Computed values

Mg₈Hg₆AlRuTe₁₆ (Cm); hybrid DFT (HSE06); calculated band-gap energy: 0.69 eV
RbAgTe (P-1); hybrid DFT (HSE06); calculated minimum direct energy gap: 2.07 eV; calculated energy gap including spin-orbit interaction: 1.90 eV
Ag₂Ga₂AlO₅(OH) (P2₁/m); DFT (r2SCAN); mean atomic volume: 10.6 Å³ per atom
ZrPt₂₇Au₁₇B₆ (P3m1); DFT (LDA); shear elastic modulus: 52 GPa; Young modulus: 146 GPa